Computed values

Ta5Ti2C7 in R-3m, No. 166, Si replacing C (Si_C) (site 1 of 4), Si doping level: 4.76% by HSE06 → density of states within about 0.4 eV of the Fermi energy 0.241 states/eV per atom
AgCu2GaS4 in I-42m, No. 121, Si replacing Ga (Si_Ga), 1 in every 4 substituted by r2SCAN → density of states within about 0.4 eV of the Fermi energy 0.603 states/eV per atom
W4Ge3Si5 in Amm2, Al substituting for Si (next to 3 Ge, 2 Si and 5 W), 20% Al by LDA → density of states within about 0.4 eV of the Fermi energy 0.250 states/eV per atom
NiAs-type ScTe in P63/mmc, No. 194, Bi replacing Sc (Bi_Sc), 1 in every 18 substituted by PBEsol → density of states within about 0.4 eV of the Fermi energy 0.771 states/eV per atom
Au5AgSb in P4/mmm, No. 123, As replacing Sb (As_Sb), 1 in every 4 substituted by r2SCAN → density of states within about 0.4 eV of the Fermi energy 0.355 states/eV per atom
Bi2Te3-type In2Te3 in R-3m, Sb substituting for Te (6-fold site), 1 in 21 by LDA → density of states within about 0.4 eV of the Fermi energy 0.428 states/eV per atom
ScUCo3Ge in P63mc, No. 186 by WC → density of states within about 0.4 eV of the Fermi energy 1.146 states/eV per atom
Mn6GaGe in P-6m2, No. 187, Ni replacing Mn (Ni_Mn) (site 2 of 2), 1 in every 18 substituted by PBEsol (remark: doubtful: the cells may be in different spin or electronic states, so their differences needn't come from the stated change) → density of states within about 0.4 eV of the Fermi energy 1.118 states/eV per atom, degree of spin polarisation around E_F 26.35 %, net spin magnetisation per cell 18.89 Bohr magnetons, highest spin magnetic moment among all atomic sites 2.158 Bohr magnetons
NdOs4P12 in Im-3, No. 204, Ru replacing Os (Ru_Os), 1 in every 8 substituted by HSE06 → density of states within about 0.4 eV of the Fermi energy 0.223 states/eV per atom, degree of spin polarisation around E_F -2.81 %, net spin magnetisation per cell 6.463 Bohr magnetons, highest spin magnetic moment among all atomic sites 3.061 Bohr magnetons
Cr15Ge in Pm-3m, No. 221 by PBEsol → density of states within about 0.4 eV of the Fermi energy 0.733 states/eV per atom, degree of spin polarisation around E_F -0.24 %, highest spin magnetic moment among all atomic sites 0.101 Bohr magnetons
KAgF3 in I4/mcm, No. 140 by PBEsol → density of states within about 0.4 eV of the Fermi energy 0.269 states/eV per atom
Nb9Mo7 in Pm-3m, No. 221, Pb replacing Mo (Pb_Mo) (site 2 of 3), 1 in every 14 substituted by HSE06 → density of states within about 0.4 eV of the Fermi energy 0.595 states/eV per atom
Pd4SiP in Fddd, No. 70, Pb replacing Si (Pb_Si), 1 in every 4 substituted by PBEsol → density of states within about 0.4 eV of the Fermi energy 0.496 states/eV per atom
Ba2MgAg3Sn4 in P-4m2, No. 115, neutral Mg on the Ag site (Mg_Ag) (5-fold site), periodic cell with 30 atoms by SG4 → density of states within about 0.4 eV of the Fermi energy 0.426 states/eV per atom
AuCu3 in Pmmm, No. 47, neutral Au on the Cu site (Au_Cu) (next to 4 Au and 8 Cu), periodic cell with 32 atoms by HSE06 → density of states within about 0.4 eV of the Fermi energy 0.229 states/eV per atom
Nb2VMo in F-43m, neutral V vacancy, 32-atom cell by vdW-DF-C09 → density of states within about 0.4 eV of the Fermi energy 1.125 states/eV per atom